Calculated properties

ZnHfF6 in Fm-3m was studied in GGA-PBE, where its density equals 4.432 g/cm³, its mean distance to the nearest neighbour equals 2.015 Å, its lattice constant a equals 8.125 Å and its mean distance from the Zn site to its 6 nearest neighbours equals 2.053 Å.
Within r²SCAN, Sn₂SSe in P4/nmm is found to have a density of 5.214 g/cm³, a mean distance to the nearest neighbour of 2.659 Å, a lattice constant a of 4.201 Å, a lattice constant c of 12.58 Å and a mean distance from the Sn site to its 6 nearest neighbours of 3.031 Å.